Calculated properties

α-quartz GeO2, vacancy-F pair (Vac_Ge–F_O), lowest-energy configuration for each charge state / HSE06 (remark: the supercell may bias an open shell's anisotropy; not checked against measurements) / lowest principal value of the elastic dipole (positive if it expands the crystal) (charge 0) -11.5 eV / middle principal value of the elastic dipole (positive if it expands the crystal) (charge 0) -0.9 eV / highest principal value of the elastic dipole (positive if it expands the crystal) (charge 0) 6.8 eV
amorphous InGaZnO4 (cooled at 270 K/ps), metal with a share of the trapped electrons at an O vacancy holding one H (charge -1; with two electrons trapped on metals) / r2SCAN ΔSCF (remark: not checked against measurements; a learned potential made the glass; most sites may ionize in a larger cell; most sites include a lasting rearrangement of the glass; most sites are probably less stable than at charge +1) / scatter (1σ) of the core-level Zn 2p binding-energy shift (over 9 sites where that is Zn) 0.30 eV
C-type Y2O3, O-Si pair (O_i–Si_Y), charge +1, on the Y site with 6 O at 2.25 to 2.33 Å, atom: Y with 7 O at 2.23 to 2.62 Å, 2.6 Å from the defect / HSE06 ΔSCF on r2SCAN geometries (remark: such values missed their lab check, which had only other elements) / core-level Y 3d binding-energy shift (relative to the same site in the perfect crystal) 0.40 eV / core-level Y 3d binding-energy shift (relative to the mean over Y's sites in the perfect crystal) 0.37 eV
a-InGaZnO (In:Ga:Zn = 4:1:1), O atom (bonded to 3 In and 1 Ga at 1.90 to 2.30 Å), undefected host, quenched structure no. 4 / HSE06 on r2SCAN geometries (remark: such values missed their lab check; a learned potential made the glass) / quadrupole coupling C_Q of ¹⁷O 2.07 MHz
amorphous Al2O3 with 7.2 OH per nm², reaction O-H* + MoCp2H2 → O-MoH2(C5H5)* + CpH (MoCp2H2 = bis(cyclopentadienyl)dihydridomolybdenum) at a full inhibitor layer of acetic acid (bound by AcOH + OH* → C2H3O2* + H2O; 5.4 per nm²), less one molecule per cell,, 1.11 nm² cell / rev-vdW-DF2//r2SCAN+rVV10 (remark: not checked against measurements; one patch of a glass that a learned potential made; the reference layer relaxed to a lower form; the slab has a lower form) / reaction energy (from the separated reactants to the adsorbed products) 2.37 eV
bare Ru(0001), gain peak (mostly the C-H stretch of CH3 bonded to N; the 2nd highest in wavenumber of 4 such) in the infrared difference spectrum (after less before, reacting groups only, field normal to the surface, 20 cm-1 line width) of the step Hf(NMe2)4 → Hf(NMe2)3* + NMe2*, 1.0 nm² cell / r2SCAN+rVV10 (remark: not checked against measurements; the product may have lower forms) / infrared intensity gained (per cell, as that of one line of the same height) 44 km/mol
amorphous In-Ga oxide (In:Ga = 1:1), O atom (bonded to 1 In and 2 Ga; 3.67 Å from the defect) at an O vacancy (charge +2; the missing O was bonded to 2 In and 1 Ga; nearest metals In at 2.1 Å, Ga at 2.5 Å, In at 2.6 Å, In at 3.2 Å and In at 3.3 Å) / r2SCAN (remark: not checked against measurements; a learned potential made the glass; includes a lasting rearrangement of the glass; without the cell's charged background, about 0.2 eV higher per unit of positive charge; with the core hole its sign may differ) / initial-state O 1s binding-energy shift (relative to its element's mean in the defect-free film) 0.36 eV / initial-state O 1s binding-energy shift (relative to the same atom without the defect) -0.07 eV
H_i in a-In-Sn-Zn-O (In:Sn:Zn = 3:1:2), simulation cell of 145 atoms, sample ID 1 / r2SCAN (remark: a learned potential made the glass; not checked against measurements; the RPA puts such levels lower in energy) / transition level below conduction band (+1/-1, between each charge's most stable site, counting only the hydride at -1) -1.39 eV
gas-phase dissociative electron attachment e⁻ + HfCl(OMe)2 → Hf(OMe)2⁻ + Cl / CCSD(T)//ωB97X-D3(BJ) (remark: not checked against measurements) / thermochemical threshold energy at 0 K 4.84 eV
a-InGaZnO (In:Ga:Zn = 2:1:1), In atom (bonded to 5 O; 3.17 Å from the defect) at interstitial H (charge +1; as a hydroxyl; nearest metals Ga at 2.3 Å, Zn at 2.5 Å, In at 2.7 Å, Ga at 2.7 Å and Zn at 2.8 Å) / HSE06 on r2SCAN geometries (remark: such values missed their lab check, which had only other elements; a learned potential made the glass) / quadrupole coupling C_Q of ¹¹⁵In 163 MHz
MoF6(ads) on bare monoclinic-phase WO3(001), molecularly adsorbed at 0.92 per nm² / RPBE-D3//r2SCAN+rVV10 (remark: not checked against measurements) / adsorption energy (negative if bound) -0.51 eV
Li-Ti co-doped wurtzite GaN with 12.5% Li and 25% Ti on the cation sites, fully relaxed, single Ga30Ti12Li6N48 SQS / r2SCAN+rVV10 (remark: this method missed its lab check) / optical permittivity perpendicular to c 6.09 / optical permittivity along c 6.45